Within DFT-r2SCAN, an O atom (neighbours Ga at 1.82 Å (which has 4 O), Ga at 1.84 Å (3 O), Ga at 1.88 Å (5 O); 2.59 Å from the defect) at an O vacancy holding two H (charge 0; as two H on metals; the missing O was bonded to 3 Ga; nearest metals Ga at 1.7 Å, Ga at 1.9 Å, Ga at 2.3 Å, Ga at 3.3 Å and Ga at 3.4 Å) in gallium zinc oxide (amorphous, 5 Ga per 1 Zn) (remark: such values missed their lab check; a learned potential made the glass) is found to have a quadrupole coupling C_Q of ¹⁷O of 5.01 MHz and a field-gradient asymmetry η of 0.82.